Calculated properties

- amorphous-phase SnO2, one Kr atom, at one cell's bottleneck, in a ring of 5 Sn and 5 O atoms, centred 1.64 Å from the nearest atom of the undisturbed glass, closest contact Kr to O 2.59 Å: transition-state theory on r²SCAN+rVV10 (remark: not checked against measurements; a learned potential made the glass; bonds of the glass change; uncertain by an order of magnitude or more; a real film may be far more permeable) log10 permeability coefficient (mol m⁻¹ s⁻¹ Pa⁻¹) for that cell at 25 °C, dilute gas -94.3, log10 permeability coefficient (mol m⁻¹ s⁻¹ Pa⁻¹) for that cell at 200 °C, dilute gas -64.8, log10 permeability coefficient (mol m⁻¹ s⁻¹ Pa⁻¹) for that cell at 400 °C, dilute gas -49.9
- amorphous-phase ZrSiO4, one H2O molecule: transition-state theory on r²SCAN+rVV10 (remark: not checked against measurements; a learned potential made the glass; may hold only below about 10^-7 Pa; for the intact gas, which may also react with the glass; uncertain by an order of magnitude or more; a real film may be far more permeable; in some cells one of the path's saddles is unconfirmed, so the barrier may be too low, or a lower path may be missing) dilute-gas permeability at 25 °C (log10 of the value in mol/(m s Pa), median of 5 cells) -25.3
- amorphous-phase MgAl2O4, one He atom: transition-state theory on PBE0-D3(BJ) on r²SCAN+rVV10 geometries (remark: not checked against measurements; a learned potential made the glass; uncertain by an order of magnitude or more; a real film may be far more permeable) dilute-gas permeability at 25 °C (log10 of the value in mol/(m s Pa), median of 5 cells) -39.7, dilute-gas permeability at 200 °C (log10 of the value in mol/(m s Pa), median of 5 cells) -30.0, dilute-gas permeability at 400 °C (log10 of the value in mol/(m s Pa), median of 5 cells) -25.1
- a-SiOₓ (x = 1.75, Si40O70 model), one HF molecule: transition-state theory on rev-vdW-DF2 on r²SCAN+rVV10 geometries (remark: not checked against measurements; the glass is a bond-switching model; uncertain by an order of magnitude or more; a real film may be far more permeable; in some cells one of the path's saddles is unconfirmed, so the barrier may be too low) dilute-gas permeability at 200 °C (log10 of the value in mol/(m s Pa), median of 5 cells) -18.5, dilute-gas permeability at 400 °C (log10 of the value in mol/(m s Pa), median of 5 cells) -17.5, dilute-gas permeability at 900 °C (log10 of the value in mol/(m s Pa), median of 5 cells) -16.4
- amorphous SiO2 with one OH group per six Si atoms (Si36O75H6 model), one Cl2 molecule: transition-state theory on r²SCAN+rVV10 (remark: not checked against measurements; the glass is a bond-switching model; uncertain by an order of magnitude or more; a real film may be far more permeable; in some cells a lower path may be missing, or counted from a lower form of the glass) dilute-gas permeability at 200 °C (log10 of the value in mol/(m s Pa), median of 5 cells) -28.7, dilute-gas permeability at 400 °C (log10 of the value in mol/(m s Pa), median of 5 cells) -24.7
- amorphous-phase HfAl2O5, one Ne atom: transition-state theory on PBE0-D3(BJ) on r²SCAN+rVV10 geometries (remark: not checked against measurements; a learned potential made the glass; uncertain by an order of magnitude or more; a real film may be far more permeable; in some cells the top is approximate, as no saddle converged, or what the saddle joins is unconfirmed, or the barrier is only a lower bound for its path) dilute-gas permeability at 25 °C (log10 of the value in mol/(m s Pa), median of 5 cells) -66.6, dilute-gas permeability at 200 °C (log10 of the value in mol/(m s Pa), median of 5 cells) -47.2, dilute-gas permeability at 400 °C (log10 of the value in mol/(m s Pa), median of 5 cells) -37.4
- amorphous-phase ZrO2, one triplet O2 molecule, single-cell bottleneck, center-to-nearest-atom distance 0.95 Å in the pristine glass, closest approach 2.18 Å between O and Zr: transition-state theory on r²SCAN+rVV10 (remark: not checked against measurements; a learned potential made the glass; bonds of the glass change; the search can miss sites where the gas takes an electron or reacts; for the intact gas, which may also react with the glass; the gas reacts beyond the saddle; a structure isn't fully relaxed; the gas is partly an ion, which semilocal DFT favours; some of the gas's spin passes to the glass; the top is approximate, as no saddle converged; uncertain by an order of magnitude or more; a real film may be far more permeable) log10 permeability coefficient (mol m⁻¹ s⁻¹ Pa⁻¹) for that cell at 25 °C, dilute gas -68.2, log10 permeability coefficient (mol m⁻¹ s⁻¹ Pa⁻¹) for that cell at 200 °C, dilute gas -49.0, log10 permeability coefficient (mol m⁻¹ s⁻¹ Pa⁻¹) for that cell at 400 °C, dilute gas -39.2
- amorphous-phase LaAlO3, one N2 molecule, at one cell's bottleneck, in a ring of 2 Al, 2 La and 4 O atoms, centred 1.66 Å from the nearest atom of the undisturbed glass, closest contact N to O 2.46 Å: transition-state theory on r²SCAN+rVV10 (remark: not checked against measurements; a learned potential made the glass; bonds of the glass change; a lower path may be missing; uncertain by an order of magnitude or more; a real film may be far more permeable) log10 permeability coefficient (mol m⁻¹ s⁻¹ Pa⁻¹) for that cell at 25 °C, dilute gas -71.7, log10 permeability coefficient (mol m⁻¹ s⁻¹ Pa⁻¹) for that cell at 200 °C, dilute gas -50.9, log10 permeability coefficient (mol m⁻¹ s⁻¹ Pa⁻¹) for that cell at 400 °C, dilute gas -40.3
- amorphous WO3, one N2 molecule, at one cell's bottleneck, centred 3.27 Å from the nearest atom of the undisturbed glass, closest contact N to O 3.15 Å: transition-state theory on r²SCAN+rVV10 (remark: not checked against measurements; a learned potential made the glass; its cells are open ones, with large voids; the gas only turns or shifts at the saddle; a lower path may be missing; the top is approximate, as no saddle converged; uncertain by an order of magnitude or more; a real film may be far more permeable) log10 permeability coefficient (mol m⁻¹ s⁻¹ Pa⁻¹) for that cell at 25 °C, dilute gas -10.9, log10 permeability coefficient (mol m⁻¹ s⁻¹ Pa⁻¹) for that cell at 200 °C, dilute gas -11.6, log10 permeability coefficient (mol m⁻¹ s⁻¹ Pa⁻¹) for that cell at 400 °C, dilute gas -11.8
- amorphous-phase GeSe2, one H2 molecule: transition-state theory on r²SCAN on r²SCAN+rVV10 geometries (remark: not checked against measurements; a learned potential made the glass; uncertain by an order of magnitude or more; a real film may be far more permeable) dilute-gas permeability at 25 °C (log10 of the value in mol/(m s Pa), median of 5 cells) -20.3, dilute-gas permeability at 200 °C (log10 of the value in mol/(m s Pa), median of 5 cells) -17.4, dilute-gas permeability at 400 °C (log10 of the value in mol/(m s Pa), median of 5 cells) -15.8
- amorphous-phase Al3O3N, one Kr atom: transition-state theory on r²SCAN+rVV10 (remark: not checked against measurements; a learned potential made the glass; uncertain by an order of magnitude or more; a real film may be far more permeable; in some cells a lower path may be missing, or what the saddle joins is unconfirmed, or the top is approximate, as no saddle converged, or the gas only turns or shifts at the saddle, or one of the path's saddles is unconfirmed, so the barrier may be too low) dilute-gas permeability at 25 °C (log10 of the value in mol/(m s Pa), median of 5 cells) -128.4, dilute-gas permeability at 200 °C (log10 of the value in mol/(m s Pa), median of 5 cells) -86.4, dilute-gas permeability at 400 °C (log10 of the value in mol/(m s Pa), median of 5 cells) -65.0
- amorphous-phase La2Si2O7, one Ne atom: transition-state theory on PBE0-D3(BJ) on r²SCAN+rVV10 geometries (remark: not checked against measurements; a learned potential made the glass; uncertain by an order of magnitude or more; a real film may be far more permeable; in some cells the energy may include a settling of the glass, or the top is approximate, as no saddle converged, or the gas only turns or shifts at the saddle) dilute-gas permeability at 25 °C (log10 of the value in mol/(m s Pa), median of 5 cells) -40.1, dilute-gas permeability at 200 °C (log10 of the value in mol/(m s Pa), median of 5 cells) -30.3, dilute-gas permeability at 400 °C (log10 of the value in mol/(m s Pa), median of 5 cells) -25.4, dilute-gas permeability at 900 °C (log10 of the value in mol/(m s Pa), median of 5 cells) -20.3